Computed values

At the rev-vdW-DF2 level, ordered In0.25Ga0.75Te0.25Se0.5S0.25 (Pm) shows an electron effective mass of 0.10 m_e.

At the r2SCAN+D3(BJ) level, a sheet of Hf2SnS6 (P-31m) (1 layer) shows an electron effective mass of 0.38 m_e.

According to r2SCAN+D3(BJ), ordered Sn0.5Ge0.5Se2 (P-42c) has an electron effective mass of 0.18 m_e.

At the GGA-PBEsol level, ordered PbS0.25Se0.5Te0.25 (C2/m) (remark: doubtful) shows an electron effective mass of 0.11 m_e.

At the DFT-LDA level, a two-dimensional crystal of ScInS3 (Cmc21) (2 monolayers) shows an electron effective mass of 0.48 m_e.

At the AK13 level, Li4SO3H4 (Pm) (remark: doubtful) shows an electron effective mass of 0.78 m_e.

At the r²SCAN level, BaMgZr2O6 (I-42m) shows an electron effective mass of 1.02 m_e.

According to mBJ, TlInB2O6 (R-3) has an electron effective mass of 0.56 m_e.